{"formula": "BiGaO2S", "sg": "P4mm", "xc": "HSE06", "volume per atom [Å^3/atom]": 16.1}
{"formula": "WTeO6", "sg": "P6/mmm", "case": "+2.4% biaxial strain in the (11-20) plane, other dimensions held", "xc": "r2SCAN", "mean nearest-neighbour distance [angstrom]": 1.923, "shortest O nearest-neighbour distance [angstrom]": 1.889, "longest O bond length in the first coordination shell [angstrom]": 1.951}
{"formula": "ordered ZnSe0.8Te0.2", "sg": "P3m1", "xc": "PBEsol", "volume per atom [Å^3/atom]": 23.5}
{"formula": "CuGaSi2O6", "sg": "R3", "case": "at 10 gigapascals", "xc": "HSE06", "relative volume change [%]": -4.059}